Simulation summary

Formula; System; Theory; Remark; Result
hcp Ru(0001) / 4 atomic planes of CsCl-type NiAl(110) / hcp Ru(0001) junction; bottom-to-top order, commensurate at 13:7:13 surface unit cells, ≤1.5% strain, close-packed directions aligned; r2SCAN meta-GGA; an idealized interface; "net Bader charge per area of the lower Ru -5.1 e/nm²; net Bader charge per area of the NiAl 10.3 e/nm²; net Bader charge per area of the upper Ru -5.1 e/nm²"
the hcp Ru(0001) / Y-terminated CrB-type YSi(010) junction; listed from the bottom up, matched at 16:6 surface cells, strained by up to 1.4%, each crystal's close-packed rows turned from the last one's by 23°; r2SCAN meta-GGA; an idealized interface; "net Bader charge per area of the lower Ru -4.0 e/nm²; net Bader charge per area of the upper YSi 4.0 e/nm²"
hcp Ru(0001) / δ-Ni2Si(010) junction; written bottom/top, 11:2 surface unit cells matched, mismatch strain up to 1.8%, each crystal twisted by 1° from the previous one (close-packed rows); r2SCAN meta-GGA; an idealized interface; "net Bader charge per area of the lower Ru -1.2 e/nm²; net Bader charge per area of the upper Ni2Si 1.2 e/nm²"
Ru/a-W₂N/Ru junction with an approximately 10 Å film of melt-quenched W₂N between hcp Ru(0001) slabs; lowest total energy among 3 small samples, stack order bottom → top, close-packed rows aligned parallel; r2SCAN meta-GGA; a learned potential made the glass; "net Bader charge per area of the lower Ru -1.6 e/nm²; net Bader charge per area of the W2N 4.3 e/nm²; net Bader charge per area of the upper Ru -2.7 e/nm²"
junction between (0001)-oriented hcp Ru and (111)-oriented fcc Ir; listed bottom to top, strain ≤ 0.3%, close-packed rows parallel; r2SCAN meta-GGA; an idealized interface; "net Bader charge per area of the lower Ru 1.9 e/nm²; net Bader charge per area of the upper Ir -1.9 e/nm²"
the hcp Ru(0001) / Mo-terminated A15 Mo3Si(001) junction; listed from the bottom up, matched at 15:4 surface cells, strained by up to 1.1%, each crystal's close-packed rows turned from the last one's by 14°; r2SCAN meta-GGA; an idealized interface; "net Bader charge per area of the lower Ru -4.5 e/nm²; net Bader charge per area of the upper Mo3Si 4.5 e/nm²"
Ru/a-TiO/Ru junction with an approximately 4 Å film of melt-quenched TiO between hcp Ru(0001) slabs; lowest total energy among 3 small samples, stack order bottom → top, close-packed rows aligned parallel; r2SCAN meta-GGA; a learned potential made the glass; "net Bader charge per area of the lower Ru -5.1 e/nm²; net Bader charge per area of the TiO 9.4 e/nm²; net Bader charge per area of the upper Ru -4.3 e/nm²"
Ru(0001)/RuAl(110) junction between hcp Ru and CsCl-type RuAl; lowest layer listed first, 10 and 5 surface cells matched, strain within 2.5%, close-packed rows parallel; r2SCAN meta-GGA; an idealized interface; "net Bader charge per area of the lower Ru -3.1 e/nm²; net Bader charge per area of the upper RuAl 3.1 e/nm²"